DFT (r2SCAN) run on ordered Cd₀.₂Zn₀.₈O (space group I-4m2, no. 119) finished: conduction-band density-of-states effective mass = 0.15 m0, N_c at room temperature = 1.5e+18 per cm³, ΔE to next CB = 2.08 eV, hole effective mass = 1.9 m0, density of states effective mass of holes = 3.7 m0, effective density of states for holes at room temperature = 1.8e+20 per cm³
r²SCAN+rVV10 run on SrY₂Se₄ (space group Cmcm, no. 63) finished: conduction-band density-of-states effective mass = 0.64 m0, N_c at room temperature = 1.3e+19 per cm³, ΔE to next CB = 0.07 eV, hole effective mass = 0.84 m0, density of states effective mass of holes = 1.1 m0, effective density of states for holes at room temperature = 2.9e+19 per cm³
DFT (r2SCAN) run on NaCuIn2S4 (space group I-4) finished: conduction-band density-of-states effective mass = 0.18 m0, N_c at room temperature = 1.9e+18 per cm³, ΔE to next CB = 1.75 eV, hole effective mass = 1.8 m0, density of states effective mass of holes = 1.8 m0, effective density of states for holes at room temperature = 6.2e+19 per cm³
r²SCAN+rVV10 run on Rb₃AgS₂ (space group R-3c, no. 167) finished: conduction-band density-of-states effective mass = 0.46 m0, N_c at room temperature = 7.7e+18 per cm³, ΔE to next CB = 1.12 eV, hole effective mass = 11 m0, density of states effective mass of holes = 13 m0, effective density of states for holes at room temperature = 1.1e+21 per cm³
r²SCAN+U run on GeMoO₄ (space group I4₁md, no. 109) finished: conduction-band density-of-states effective mass = 0.62 m0, N_c at room temperature = 1.2e+19 per cm³, gap to the next-higher conduction band in the same spin channel = 1.29 eV, energy separation to the opposite-spin conduction band minimum = 1.29 eV, hole effective mass = 2.8 m0, density of states effective mass of holes = 4.3 m0
r²SCAN+U run on Mg2FeWO6 (space group P1) finished: conduction-band density-of-states effective mass = 4.9 m0, N_c at room temperature = 2.7e+20 per cm³, gap to the next-higher conduction band in the same spin channel = 0.06 eV, hole effective mass = 46 m0, density of states effective mass of holes = 27 m0, effective density of states for holes at room temperature = 3.5e+21 per cm³
DFT (r2SCAN) run on SmScSe₃ (space group Cmcm, no. 63) finished: conduction-band density-of-states effective mass = 0.63 m0, N_c at room temperature = 1.3e+19 per cm³, ΔE to next CB = 0.59 eV, hole effective mass = 0.53 m0, density of states effective mass of holes = 0.59 m0, effective density of states for holes at room temperature = 1.2e+19 per cm³
r²SCAN+U run on Co(SO₄)₂ (space group P1, no. 1) finished: conduction-band density-of-states effective mass = 11 m0, N_c at room temperature = 9.7e+20 per cm³, gap to the next-higher conduction band in the same spin channel = 0.07 eV, energy separation to the opposite-spin conduction band minimum = 0.82 eV, hole effective mass = 21 m0, density of states effective mass of holes = 9.3 m0
DFT (r2SCAN) run on K₂InSi₄O₁₀(OH) (space group P2₁/m, no. 11) finished: conduction-band density-of-states effective mass = 0.50 m0, N_c at room temperature = 8.9e+18 per cm³, ΔE to next CB = 0.96 eV, hole effective mass = 8.2 m0, density of states effective mass of holes = 6.0 m0, effective density of states for holes at room temperature = 3.6e+20 per cm³
DFT (r2SCAN) run on CaHo₂S₄ (space group Pnma, no. 62) finished: conduction-band density-of-states effective mass = 0.57 m0, N_c at room temperature = 1.1e+19 per cm³, ΔE to next CB = 0.25 eV, hole effective mass = 0.81 m0, density of states effective mass of holes = 1.3 m0, effective density of states for holes at room temperature = 3.8e+19 per cm³
DFT (r2SCAN) run on Rb2ThUN4 (space group P2/m) finished: conduction-band density-of-states effective mass = 6.7 m0, N_c at room temperature = 4.4e+20 per cm³, ΔE to next CB = 0.26 eV, hole effective mass = 1.1 m0, density of states effective mass of holes = 1.6 m0, effective density of states for holes at room temperature = 5.2e+19 per cm³
DFT (r2SCAN) run on Y₃CuSnSe₇ (space group P6₃, no. 173) finished: conduction-band density-of-states effective mass = 0.97 m0, N_c at room temperature = 2.4e+19 per cm³, ΔE to next CB = 0.43 eV, hole effective mass = 1.0 m0, density of states effective mass of holes = 1.7 m0, effective density of states for holes at room temperature = 5.4e+19 per cm³
r²SCAN+rVV10 run on C16H9NO2S (space group P-1) finished: conduction-band density-of-states effective mass = 2.5 m0, N_c at room temperature = 9.7e+19 per cm³, ΔE to next CB = 0.34 eV, hole effective mass = 3.7 m0, density of states effective mass of holes = 4.0 m0, effective density of states for holes at room temperature = 2e+20 per cm³
r²SCAN+rVV10 run on NaLiGeSe3 (space group Cmcm) finished: conduction-band density-of-states effective mass = 0.28 m0, N_c at room temperature = 3.8e+18 per cm³, ΔE to next CB = 0.54 eV, hole effective mass = 0.69 m0, density of states effective mass of holes = 1.1 m0, effective density of states for holes at room temperature = 2.8e+19 per cm³
DFT (r2SCAN) run on CaPtTeO6 (space group P-31c) finished: conduction-band density-of-states effective mass = 11 m0, N_c at room temperature = 9e+20 per cm³, ΔE to next CB = 0.00 eV, hole effective mass = 4.5 m0, density of states effective mass of holes = 15 m0, effective density of states for holes at room temperature = 1.4e+21 per cm³
DFT (r2SCAN) run on Mg2TeO5 (space group C2/c) finished: conduction-band density-of-states effective mass = 0.47 m0, N_c at room temperature = 8e+18 per cm³, ΔE to next CB = 1.85 eV, hole effective mass = 3.8 m0, density of states effective mass of holes = 7.8 m0, effective density of states for holes at room temperature = 5.5e+20 per cm³
DFT (r2SCAN) run on DyHoO₂Te (space group P2₁/m, no. 11) finished: conduction-band density-of-states effective mass = 1.1 m0, N_c at room temperature = 2.9e+19 per cm³, ΔE to next CB = 0.00 eV, hole effective mass = 0.57 m0, density of states effective mass of holes = 2.1 m0, effective density of states for holes at room temperature = 7.6e+19 per cm³
r²SCAN+rVV10 run on CH₆N₂ (space group P2₁/c, no. 14) finished: conduction-band density-of-states effective mass = 1.9 m0, N_c at room temperature = 6.5e+19 per cm³, ΔE to next CB = 0.61 eV, hole effective mass = 2.7 m0, density of states effective mass of holes = 5.4 m0, effective density of states for holes at room temperature = 3.1e+20 per cm³
DFT (r2SCAN) run on CuAlGeS₄ (space group I-4, no. 82) finished: conduction-band density-of-states effective mass = 0.97 m0, N_c at room temperature = 2.4e+19 per cm³, ΔE to next CB = 0.82 eV, hole effective mass = 2.0 m0, density of states effective mass of holes = 9.2 m0, effective density of states for holes at room temperature = 7e+20 per cm³
DFT (r2SCAN) run on Ag₂NiCr₂S₆ (space group C2/m, no. 12) finished: conduction-band density-of-states effective mass = 3.0 m0, N_c at room temperature = 1.3e+20 per cm³, gap to the next-higher conduction band in the same spin channel = 0.02 eV, hole effective mass = 1.5 m0, density of states effective mass of holes = 1.8 m0, effective density of states for holes at room temperature = 5.9e+19 per cm³
DFT (r2SCAN) run on Ba₃BiRuIrO₉ (space group Cc, no. 9) finished: conduction-band density-of-states effective mass = 11 m0, N_c at room temperature = 9.4e+20 per cm³, gap to the next-higher conduction band in the same spin channel = 0.01 eV, hole effective mass = 6.9 m0, density of states effective mass of holes = 7.9 m0, effective density of states for holes at room temperature = 5.6e+20 per cm³
r²SCAN+rVV10 run on SrCaAsBr (space group R3m) finished: conduction-band density-of-states effective mass = 1.1 m0, N_c at room temperature = 2.9e+19 per cm³, ΔE to next CB = 1.45 eV, hole effective mass = 2.1 m0, density of states effective mass of holes = 3.1 m0, effective density of states for holes at room temperature = 1.4e+20 per cm³
DFT (r2SCAN) run on RbAgAc₂F₈ (space group Pmmm, no. 47) finished: conduction-band density-of-states effective mass = 0.64 m0, N_c at room temperature = 1.3e+19 per cm³, ΔE to next CB = 2.12 eV, hole effective mass = 21 m0, density of states effective mass of holes = 28 m0, effective density of states for holes at room temperature = 3.7e+21 per cm³
DFT (r2SCAN) run on SrLaAuO₃ (space group Cmcm, no. 63) finished: conduction-band density-of-states effective mass = 3.1 m0, N_c at room temperature = 1.4e+20 per cm³, ΔE to next CB = 0.42 eV, hole effective mass = 2.1 m0, density of states effective mass of holes = 4.2 m0, effective density of states for holes at room temperature = 2.2e+20 per cm³
r²SCAN+rVV10 run on Ca₃AlSb₃ (space group Cmce, no. 64) finished: conduction-band density-of-states effective mass = 0.46 m0, N_c at room temperature = 8e+18 per cm³, ΔE to next CB = 0.25 eV, hole effective mass = 0.68 m0, density of states effective mass of holes = 1.0 m0, effective density of states for holes at room temperature = 2.6e+19 per cm³
DFT (r2SCAN) run on LiHfIrSi (space group F-43m, no. 216) finished: conduction-band density-of-states effective mass = 1.0 m0, N_c at room temperature = 2.6e+19 per cm³, ΔE to next CB = 0.30 eV, hole effective mass = 0.79 m0, density of states effective mass of holes = 3.6 m0, effective density of states for holes at room temperature = 1.7e+20 per cm³
DFT (r2SCAN) run on LaTiSe₃ (space group Pnma, no. 62) finished: conduction-band density-of-states effective mass = 3.7 m0, N_c at room temperature = 1.8e+20 per cm³, gap to the next-higher conduction band in the same spin channel = 0.00 eV, hole effective mass = 3.3 m0, density of states effective mass of holes = 8.1 m0, effective density of states for holes at room temperature = 5.7e+20 per cm³
r²SCAN+rVV10 run on C₁₄H₁₈ClNO₃ (space group P-1, no. 2) finished: conduction-band density-of-states effective mass = 9.2 m0, N_c at room temperature = 7e+20 per cm³, ΔE to next CB = 0.01 eV, hole effective mass = 19 m0, density of states effective mass of holes = 9.4 m0, effective density of states for holes at room temperature = 7.2e+20 per cm³
r²SCAN+rVV10 run on C₁₂H₁₂Br₂N₄O₃ (space group P2₁, no. 4) finished: conduction-band density-of-states effective mass = 15 m0, N_c at room temperature = 1.4e+21 per cm³, ΔE to next CB = 0.00 eV, hole effective mass = 18 m0, density of states effective mass of holes = 12 m0, effective density of states for holes at room temperature = 1.1e+21 per cm³
r²SCAN+rVV10 run on C₂₄H₃₄N₄NiS₄ (space group P-1, no. 2) finished: conduction-band density-of-states effective mass = 14 m0, N_c at room temperature = 1.3e+21 per cm³, ΔE to next CB = 0.37 eV, hole effective mass = 33 m0, density of states effective mass of holes = 13 m0, effective density of states for holes at room temperature = 1.2e+21 per cm³
DFT (r2SCAN) run on SrZnBe₂F₈ (space group C2/m, no. 12) finished: conduction-band density-of-states effective mass = 0.61 m0, N_c at room temperature = 1.2e+19 per cm³, ΔE to next CB = 2.13 eV, hole effective mass = 22 m0, density of states effective mass of holes = 27 m0, effective density of states for holes at room temperature = 3.5e+21 per cm³
DFT (r2SCAN) run on LiLu(CO3)2 (space group R-3) finished: conduction-band density-of-states effective mass = 1.1 m0, N_c at room temperature = 2.8e+19 per cm³, ΔE to next CB = 0.80 eV, hole effective mass = 2.6 m0, density of states effective mass of holes = 8.0 m0, effective density of states for holes at room temperature = 5.7e+20 per cm³